Calculated properties

crystal; space group; method; result
RbCuCl3; C2/c; r²SCAN+U; "EFG Vzz (Rb) 2.68 ×10²¹ V/m²; asymmetry parameter of the electric field gradient at Rb 0.67; abs(CQ) for Rb 8.65 MHz; position of the highest-frequency peak in the rubidium NQR spectrum 4.63 MHz"
CrI2Br; C2/m; r²SCAN+U+rVV10; "EFG Vzz (Cr) -0.37 ×10²¹ V/m²; asymmetry parameter of the electric field gradient at Cr 0.97; abs(CQ) for Cr 1.36 MHz; position of the highest-frequency peak in the chromium NQR spectrum 0.779 MHz; EFG Vzz (I) -44.2 ×10²¹ V/m²; asymmetry parameter of the electric field gradient at I 0.25"
monoclinic intermetallic Mg8Pd2Al; C2/m; r²SCAN; "EFG Vzz (Pd) -1.20 ×10²¹ V/m²; asymmetry parameter of the electric field gradient at Pd 0.33; abs(CQ) for Pd 19.1 MHz; position of the highest-frequency peak in the palladium NQR spectrum 5.61 MHz; EFG Vzz (Al) 0.97 ×10²¹ V/m²; asymmetry parameter of the electric field gradient at Al 0.00"
rhombohedral NiPuF6 (nickel plutonium fluoride); R-3; r²SCAN+U; "EFG Vzz (Ni) -0.28 ×10²¹ V/m²; asymmetry parameter of the electric field gradient at Ni 0.00; abs(CQ) for Ni 1.10 MHz; position of the highest-frequency peak in the nickel NQR spectrum 0.549 MHz; EFG Vzz (F) 7.39 ×10²¹ V/m²; asymmetry parameter of the electric field gradient at F 0.29"